DFT results

Formula  Symmetry  lab value  Functional  Result
AcAsS  P4mm  -  r2SCAN  crystal density 6.92 g cm⁻³; decomposition energy (negative if stable) 26 meV per atom; atomization energy per atom 4.99 eV atom⁻¹
Rb2Pt2CuAg  Pmmn  -  r2SCAN  crystal density 7.31 g cm⁻³; decomposition energy (negative if stable) 307 meV per atom; atomization energy per atom 3.11 eV atom⁻¹
Mn4Cr6Si2Te15  P31m  -  r²SCAN+rVV10  crystal density 5.46 g cm⁻³; decomposition energy (negative if stable) 98 meV per atom; atomization energy per atom 3.45 eV atom⁻¹; N(E_F) 0.27 per eV per atom
NaLiNdCuOSeS  Pmmn  -  r²SCAN+rVV10  crystal density 4.93 g cm⁻³
CsKIn2F6  Pc  -  r²SCAN+rVV10  crystal density 4.46 g cm⁻³; atomization energy per atom 4.00 eV atom⁻¹
Ta8GeSiSb4N2  I422  -  r2SCAN  crystal density 11.01 g cm⁻³; decomposition energy (negative if stable) 471 meV per atom; atomization energy per atom 5.89 eV atom⁻¹; N(E_F) 0.38 per eV per atom
Be12GeSi8B3C9N3  P6_3cm  -  r2SCAN  crystal density 3.04 g cm⁻³; decomposition energy (negative if stable) 193 meV per atom; atomization energy per atom 5.47 eV atom⁻¹
W3ReSi8  Cmmm  -  r2SCAN  crystal density 10.01 g cm⁻³; decomposition energy (negative if stable) 39 meV per atom; atomization energy per atom 6.02 eV atom⁻¹; N(E_F) 0.19 per eV per atom
Pt2Hf7N6  P6_3/mmc  -  r2SCAN  crystal density 13.54 g cm⁻³; decomposition energy (negative if stable) 225 meV per atom; atomization energy per atom 7.19 eV atom⁻¹; N(E_F) 0.29 per eV per atom
Ga2SiTe  P-4m2  -  PBEsol  crystal density 4.81 g cm⁻³; decomposition energy (negative if stable) 53 meV per atom
alpha-Co  P6_3/mmc  density 8.85 g/cm³ (α, hexagonal, 293 K), cohesive energy 4.4 eV per atom (298 K)  r2SCAN  crystal density 9.21 g cm⁻³; decomposition energy (negative if stable) 34 meV per atom; atomization energy per atom 4.70 eV atom⁻¹; N(E_F) 0.79 per eV per atom
Nb3Al2C  P4_132  -  r²SCAN+rVV10  crystal density 6.44 g cm⁻³; decomposition energy (negative if stable) -24 meV per atom; atomization energy per atom 6.48 eV atom⁻¹; N(E_F) 0.29 per eV per atom